## Cd4SiGeO8 (space group F-43m)
LDA results
hole conductivity effective mass (directional harmonic mean): 1.185 m_e

## SrP2O6 (space group C2/m)
r²SCAN results
hole conductivity effective mass (directional harmonic mean): 2.572 m_e

## rhombohedral NaNiCl3 (space group R-3)
PBEsol results
remark: doubtful
hole conductivity effective mass (directional harmonic mean): 3.344 m_e

## trigonal BaHfV2O8 (space group P-3m1)
BEEF-vdW results
remark: doubtful
hole conductivity effective mass (directional harmonic mean): 2.288 m_e

## trigonal In2Al4AsSb5 (space group P3m1)
mBEEF results
remark: doubtful: the gap is so narrow that the bands may be inverted
hole conductivity effective mass (directional harmonic mean): 0.138 m_e

## SrSbAs2 (space group C2/m)
r²SCAN results
remark: doubtful: the gap is so narrow that the bands may be inverted
hole conductivity effective mass (directional harmonic mean): 0.415 m_e

## orthorhombic Ba4SbCl5 (space group Immm)
r²SCAN results
hole conductivity effective mass (directional harmonic mean): 0.708 m_e

## NaAlS2 (space group R3m)
PBEsol results
hole conductivity effective mass (directional harmonic mean): 0.747 m_e
Voigt–Reuss–Hill shear modulus: 34.15 GPa
Young's modulus (Voigt–Reuss–Hill average): 86.66 GPa
elastic stiffness coefficient c11: 136.4 GPa
elastic stiffness coefficient c12: 43.45 GPa